{"compound": "La4O3Se3", "space_group": "P2/m, no. 10", "method": "DFT-PBEsol", "volume [Å^3/atom]": 22.5}
{"compound": "C15 SrAl2", "method": "SevenNet-l3i5 (machine-learned potential)", "volume [Å^3/atom]": 23.7}